formula & symmetry & case & functional & remark & result \\
\hline
YZrB4 & P6/mmm & 1 + 1 superlattice & GGA-PBEsol & doubtful: two programs disagree under PBEsol & ρ$_{ph}$(300 K) along c 10.72 micro-ohm cm \\
D022 vanadium trialuminide & - & +1% biaxial (110) strain at constant perpendicular cell length & r²SCAN & - & DOS within ~0.2 eV of E$_F$ 0.218 states/eV per atom; average v$_F$ 2.025 10⁵ m/s; energy relative to the unstrained structure 3.135 meV/atom; average in-plane stress (σ$_{xx}$ + σ$_{yy}$)/2 (tensile > 0) 3.382 GPa \\
MgBi2Te4 & R-3m & +1.2% shear strain between [0001] and [1-100] & LDA (VWN) & - & theoretical E$_g$ 0.61 eV \\
Cs$_2$VI$_3$F & No. 71 & - & GGA-PBEsol & - & wavenumber of the lowest-lying optical phonon at the Brillouin zone centre (negative if imaginary) 25.59 cm^-1 \\
Ge2SeTe & R3m & +1.5% uniaxial strain along [1-100] & rVV10 & - & energy relative to the unstrained structure 0.914 meV/atom; uniaxial stress (tension positive) 0.684 GPa \\
SiSe$_2$F$_5$ & No. 12 & - & HSE06+D3(BJ) & - & volume per atom 15.7 Å^3/atom \\
Sr$_2$Ca$_2$Sb$_2$S & No. 139 & - & HSE & - & theoretical direct band gap 1.694 eV \\
W5TaAl2 & P-4m2 & - & WC & doubtful: it includes the strain energy of another functional's geometry & heat of formation -0.13 eV per atom \\
ordered InSb$_{0.5}$As$_{0.5}$ & No. 123 & - & SCAN+rVV10 & - & volume per atom 25.3 Å^3/atom \\
CaNi$_4$O$_8$ & No. 166 & (0001) biaxial strain, ε = +1.5% & mBEEF & - & maximum local spin moment 1.638 Bohr magnetons \\
Ag$_2$CdSnSeS$_3$ & No. 6 & - & PET-OMAD-S (machine-learned potential) & - & volume per atom 24.8 Å^3/atom \\
CsVTe$_3$ & No. 20 & at the lattice parameters of CsVSe$_3$ & r²SCAN & - & average nearest-neighbor distance ⟨d$_{NN}$⟩ 2.727 angstrom; mean first-shell distance ⟨R⟩ for the Te site 2.557 angstrom \\
RbTaSe2 & P-6m2 & - & r²SCAN & - & CBM effective mass 0.59 mₑ \\
ordered Ta$_{0.5}$Nb$_{0.5}$OI$_2$ & No. 8 & - & GGA-PBEsol & doubtful: it includes the strain energy of another functional's geometry & mixing energy relative to TaOI$_2$ and NbOI$_2$ in the C2/m structure -2.456 meV/atom \\
Cu2ScAlSe4 & I-42m, #121 & - & HSE & - & heat of formation -0.99 eV per atom \\
ordered PtSe$_{0.5}$S$_{0.5}$ & No. 69 & under uniaxial strain of -2.25% in the [100] direction, other dimensions fixed & rev-vdW-DF2 & - & energy relative to the unstrained structure 5.394 meV/atom; uniaxial stress (tension positive) -3.874 GPa \\